Calculated properties

Q: What does MACE-MPA-0 (machine-learned potential) give for the ruthenium niobium oxide RuNbO4 (space group Cmmm) ([100]–[001] shear strain: +2.25%)?
A: The energy relative to the unstrained cell is 1.330 meV/atom and the shear stress is 1.629 GPa.

Q: What does MACE-MPA-0 (machine-learned potential) give for intermetallic Cu3Sn (space group P63/mmc) (+3% axial strain along [1-100] at fixed cross-section)?
A: The energy relative to the unstrained cell is 5.014 meV/atom and the uniaxial stress, positive in tension is 3.450 GPa.